{"compound": "tetragonal Ga2GeTe", "space_group": "I-42d", "method": "r2SCAN, of the electrons alone, at long wavelengths", "refractive index anisotropy (Δn)": 0.025, "refractive index": 3.717}